Simulation summary

[SevenNet-l3i5 (machine-learned potential)] Fe2Co4Pd3Pt3 (No. 8) (remark: doubtful): energy of mixing from FeCo2Pd3 and FeCo2Pt3 in the P3m1 structure = -32.51 meV/atom
[EAM (force field)] Fe2Co4PdPt5 (Cm) (remark: doubtful: the cell and its end members may not have kept one structure): energy of mixing from FeCo2Pd3 and FeCo2Pt3 in the P3m1 structure = -3.877 meV/atom